DFT results

[r2SCAN+rVV10] C₂H₆BaN₈O₄ [#15], neutral vacancy on the barium sublattice (VBa), Ba-rich conditions: formation energy = 10.78 eV
[r2SCAN] Heusler SnNi₂Sc [#225], neutral vacancy on the scandium sublattice (VSc), Sc-rich conditions: formation energy = 1.76 eV
[r2SCAN+rVV10] 1T-VSe₂ [#164], neutral vacancy on the selenium sublattice (v_Se), Se-rich conditions: formation energy = 0.98 eV
[r2SCAN] ZrNi2 [Fd-3m], neutral Zr vacancy, Zr-rich: formation energy = -1.20 eV
[r2SCAN] RuV₂Ti [#71], neutral vacancy on the titanium sublattice (v_Ti), Ti-rich conditions: formation energy = 3.98 eV
[r2SCAN] InAu₃Ba₆ [#11], neutral vacancy on the indium sublattice (VIn), In-rich conditions: formation energy = 1.04 eV
[r2SCAN+rVV10] stannite-type HgCu₂SiTe₄, neutral vacancy on the copper sublattice (VCu), Cu-rich conditions: formation energy = 0.04 eV
[r2SCAN] Gd₂ZnS₂O₁₄Te₂ [#2], neutral vacancy on the sulfur sublattice (VS), S-rich conditions: formation energy = 8.81 eV